First-principles data

We ran r²SCAN on the (101) surface of TbMn4Al8 (space group I4/mmm) and found that its surface energy is 1.6 J/m².
When Ti4AlGe7 (space group I-4m2) is calculated with GGA-PBEsol, the density is 6.45 g/cm³, the energy above competing phases is -3 meV/atom and the states at Fermi level is 0.24 per eV per atom.
When In<sub>12</sub>OsV<sub>3</sub>O<sub>28</sub> (space group Imm2) is calculated with HSE, the theoretical band gap is 1.8 eV.
We ran r²SCAN on FeCo<sub>4</sub>Ni<sub>4</sub> (space group I4/mmm) and found that its volume is 11 Å³ per atom.